First-principles data

With r²SCAN, we obtain for neutral silver on the cobalt site (Ag_{Co}) in rhombohedral Co2AgAl4 (R-3m, rhombohedral) (28-atom supercell, referenced to the pure elements) a formation energy of 0.96 eV.